Simulation summary

Task: estimate the r2SCAN+rVV10 result for glassy indium tin silicon oxide (Sn/(In+Sn+Si) = 0.34, Si/(In+Sn+Si) = 0.26) (remark: a learned potential made the glass; this method failed its lab check; its conductivities tend to be low).
Answer: kAF (T = 600 K) 0.767 W/m·K

Task: estimate the r2SCAN+rVV10 result for glassy tin aluminum oxide (Al/(Sn+Al) = 0.28) (remark: a learned potential made the glass).
Answer: mass per unit volume 5.868 g/cm³, modulus of elasticity in tension 135.369 GPa, ⟨CN_cation⟩ 5.559, avg. bond length 2.010 Å and energy of formation ΔEf -2.090 eV/atom

Q: What does r2SCAN with HSE06's shift give for glassy Ge–Se–S (31 at.% Ge, 46 at.% Se and 23 at.% S) (remark: a learned potential made the glass; this method failed a lab check: Tauc gap, between like materials)?
A: The calculated Eg (Tauc) is 1.676 eV.

Q: What does r2SCAN+rVV10 give for glassy silicon strontium lanthanum oxide (Sr/(Si+Sr+La) = 0.19, La/(Si+Sr+La) = 0.1) (remark: a learned potential made the glass)?
A: The specific heat capacity in the harmonic approximation at 500 K is 0.715 kJ/(kg K) and the specific heat capacity in the harmonic approximation at 600 K is 0.755 kJ/(kg K).